Computed values

RbScO2 (space group I-42d), (110) surface, 10.5 Å film
functional: PBEsol
IP: 4.3 eV

monoclinic ordered Hf0.5Ti0.5Pd2O6 (space group C2/m)
functional: PBEsol
remark: doubtful
hole eff. mass (directional harmonic avg.): 1.221 m_e

tetragonal ScPd5Ag2 (100) (space group I4/mmm), 6.0 Å film
functional: r2SCAN
average nearest-neighbor distance ⟨dNN⟩: 2.739 Å
geometric slab thickness excluding atomic radii: 4.160 Å
shortest interatomic distance d_min: 2.685 Å

rhombohedral In7P6As (space group R3m)
functional: HSE06
E_f: -0.3 eV/atom

hexagonal PtPd3 (11-20) (space group P-6m2), 5.5 Å film
functional: r2SCAN
density of states within about 0.2 eV of the Fermi energy: 1.744 states/eV per atom

tetragonal Ba2Cu3BiO6 (101) (space group P4/mmm), 11.0 Å film
functional: LDA
density of states within about 0.2 eV of the Fermi energy: 0.451 states/eV per atom

rhombohedral Hf2VS6 (space group R-3)
functional: r²SCAN+rVV10
remark: doubtful: it includes the strain energy of another functional's geometry
E_f: -1.6 eV/atom

In3Ga2AlAs6 (space group P2), Mg substituting for In (site 2 of 2), 1 in 6
functional: TASK
calculated max. energy gap near EF: 1.319 eV
calculated energy of the lowest unoccupied state relative to the highest occupied state: 0.000 eV

monoclinic Sr2CaPt8Pd (space group C2/m), neutral vacant platinum site (6-fold site), 36-atom cell
functional: r2SCAN
density of states within about 0.4 eV of the Fermi energy: 0.556 states/eV per atom

Cs3RbOBr2 (space group Immm)
functional: TPSS
remark: doubtful: it includes the strain energy of another functional's geometry
formation energy referenced to the I4/mmm phases of Rb4OBr2 and Cs4OBr2: -9.439 meV atom⁻¹

Pd4AuIn (space group C2/m), (010) surface, 3.9 Å film
functional: SevenNet-l3i5 (machine-learned potential)
surface energy: 1.3 J/m2

tetragonal WCr3 (space group P4/mmm), neutral vacant chromium site (next to 8 Cr), 32-atom cell, W-rich
functional: r²SCAN+rVV10
remark: doubtful: it includes the strain energy of another functional's geometry
formation energy E_f: 3.7 eV

orthorhombic GaAl2As3 (space group Cmc21), neutral vacant gallium site, 72-atom cell
functional: r2SCAN
average nearest-neighbor outward relaxation at the defect site: -0.080 Å
maximum displacement of a host atom from its unrelaxed position: 0.150 Å

tetragonal In4Ga3N7 (space group I-4m2), carbon incorporated on the nitrogen sublattice (site 1 of 4), 7.14% C
functional: r2SCAN
remark: doubtful
total spin moment per cell: 0.247 Bohr magnetons
largest on-site spin moment: 0.121 Bohr magnetons

orthorhombic Cs2TeOF4 (space group Cmcm), antimony incorporated on the tellurium sublattice, 1 in 4
functional: PBEsol
total spin moment per cell: 1 Bohr magnetons
largest on-site spin moment: 0.122 Bohr magnetons

rhombohedral NbV3Te8 (space group R-3m), two-dimensional crystal, 1 layer
functional: rVV10
magnetic moment: 0.3 μB/atom